r²SCAN run on Mg3Ga4Al2 [C2/m] finished: formation enthalpy = -0.1 eV/atom
r²SCAN run on Sc2SeS2 [Immm] finished: hole effective mass along [100] = 0.29 m₀, m_h* along c = 0.53 m₀, effective mass of holes in the b direction = 0.90 m₀
r²SCAN run on La5Ru3Al2 [I213] finished: mean atoms-in-molecules (AIM) charge on La = 1.08 e, mean atoms-in-molecules (AIM) charge on Ru = -2.26 e, mean atoms-in-molecules (AIM) charge on Al = 0.69 e
r2SCAN+rVV10 run on HgI3 [C2] finished: bulk/shear modulus ratio = 2.03, longitudinal acoustic velocity = 1.75 km s⁻¹, transverse sound velocity = 0.95 km s⁻¹, average sound velocity = 1.06 km s⁻¹, Debye temperature = 92 K, lower limit of lattice thermal conductivity = 0.17 W/mK
r²SCAN run on Ti2NiRh2 [Cmc21] finished: intensity reflection coefficient at 450 nm = 57 %, intensity reflection coefficient at 550 nm = 57 %, intensity reflection coefficient at 633 nm = 56 %, intensity reflection coefficient at 650 nm = 56 %
r²SCAN run on CaCu3S3 [R-3] finished: magnitude of e²qQ/h at the Cu site = 7.06 MHz, highest nuclear quadrupole resonance frequency of copper = 3.60 MHz, principal component of the electric field gradient at the sulfur site = -1.68 ×10²¹ V/m², S-site field-gradient asymmetry parameter = 0.38, magnitude of e²qQ/h at the S site = 2.82 MHz, highest nuclear quadrupole resonance frequency of sulfur = 1.44 MHz
r2SCAN+rVV10 shifted to the HSE06 gap run on BaFe2Se3 [Pmc21] finished: RI (long-wavelength limit) = 2.76, ion-clamped dielectric constant = 7.64, refractive index at a wavelength of 589 nm = 3.86, Δn(λ → ∞) = 0.285, double refraction for 589 nm light = 1.285, direct absorption edge (α = 1 μm⁻¹) = 2.03 eV
r2SCAN+rVV10 run on Ca2SnSe4 [Cmmm] finished: theoretical V(∂E_g^dir/∂V) = 0.27 eV, K = 39.2 GPa
r²SCAN run on tetragonal ZrF4 finished: bulk/shear modulus ratio = 1.82, longitudinal acoustic velocity = 6.34 km s⁻¹, transverse sound velocity = 3.57 km s⁻¹, average sound velocity = 3.97 km s⁻¹, Debye temperature = 515 K, lower limit of lattice thermal conductivity = 1.4 W/mK
r²SCAN run on Mn3Zn5 [Cmmm] finished: free-carrier plasma frequency = 4.19 eV, rms band velocity at the Fermi level = 4.88 ×10⁵ m/s, resistivity–mean free path product (ρλ) = 14.8 ×10⁻¹⁶ Ω m², plasma frequency along the direction where it is lowest = 3.46 eV, largest principal plasma frequency = 5.04 eV, ρλ product along the best axis = 9.75 ×10⁻¹⁶ Ω m²
r²SCAN run on Pt5ZnAl2 [Cmmm] finished: unscreened plasma energy of the conduction electrons = 3.12 eV, minimum Drude plasma frequency over polarization directions = 2.82 eV, position of the lowest plasmon resonance = 18.32 eV, fraction of incident sunlight absorbed by an opaque specimen = 42 %, luminous transmittance T_lum for a 10 nm thin film = 17 %, hyperbolic spectral bandwidth Δ(ħω) = 0.00 eV
r²SCAN run on ordered Cs0.5Rb0.5Au [Amm2] finished: shortest Au–Au bond length = 2.92 Å, shortest Rb–Au bond length = 3.51 Å, shortest Cs–Au bond length = 3.58 Å